Calculated properties

- ZrAgGa5 (P4/mmm, no. 123): r2SCAN energy of formation -0.15 eV per atom
- NbAg2Cu (P4/mmm, no. 123): r2SCAN energy of formation 0.51 eV per atom
- Ta8AlGaGe2 (P422, no. 89): LDA (remark: doubtful: it includes the strain energy of another functional's geometry) energy of formation -0.27 eV per atom
- TaNbCu3In3 (P4mm, no. 99): PBEsol energy of formation 0.19 eV per atom
- TaSi (I41/amd): optB88-vdW (remark: doubtful: it includes the strain energy of another functional's geometry) energy of formation -0.09 eV per atom
- TiTa2WN4 (P3m1, no. 156): rev-vdW-DF2 energy of formation -1.22 eV per atom
- NbVCo10 (C2/m, no. 12): PBEsol (remark: doubtful) energy of formation -0.07 eV per atom
- CsLi2P (Pmmn, no. 59): PBEsol energy of formation -0.55 eV per atom
- MgScTi (P3m1, no. 156): PBEsol energy of formation 0.09 eV per atom
- AgYS2 (I41/amd, no. 141): PET-OMat-S (machine-learned potential) energy of formation -1.33 eV per atom
- GaAl3As3Sb (P3m1, no. 156): PET-MAD-S 1.6 (machine-learned potential) energy of formation -0.44 eV per atom
- BaCaSnSb2 (Cmc21, no. 36): PBEsol energy of formation -0.76 eV per atom